formula & space group & case & functional & remark & result \\
\hline
Pt-Ni-Zn compound Pt2NiZn & P4/mmm & Co on the Ni site, 1 in 8 & DFT-PBEsol & - & D(E) averaged from about 0.4 eV below to about 0.4 eV above E_F 0.955 states/eV per atom; spin polarization near E_F -1.86 %; total magnetization of the cell 1.298 μ_B; highest spin moment of any atom 1.716 μ_B \\
Ti8Al2C3NO2 & Cm & - & r2SCAN+rVV10 & doubtful: it includes the strain energy of another functional's geometry & heat of formation -1.56 eV/atom \\
Rh-Al compound Rh2Al3 & P-3m1 & (10-10) face, 10.8 Å film & DFT (LDA) & doubtful & D(E) averaged from about 0.2 eV below to about 0.2 eV above E_F 0.476 states/eV per atom \\
TiTaMo3 & Fmm2 & (010) surface, 4.5 Å film & r2SCAN+SOC & - & D(E) averaged from about 0.2 eV below to about 0.2 eV above E_F 0.991 states/eV per atom \\
Nb-Ni-Al compound NbNiAl2 & P4/mmm & (110) face, 6.0 Å film & DFT (r2SCAN) & - & E_vac − E_F 4.52 eV \\
Au-Zn-Ga compound AuZn2Ga & - & (110) surface slab, about 7 Å thick, with Ag for the outermost Au & DFT-PBEsol & - & D(E) averaged from about 0.2 eV below to about 0.2 eV above E_F 0.287 states/eV per atom \\
Ir-Ni-Cu-Al compound IrNiCuAl & - & (110) surface slab, about 8 Å thick, with Ga for the outermost Al & hybrid DFT (HSE06) & - & E_vac − E_F 4.85 eV \\
WPd3Cu2 & P4/mmm & (110) surface, 5.9 Å film & r2SCAN+SOC & doubtful: it includes the strain energy of another functional's geometry & specific surface energy 2.07 J m-2 \\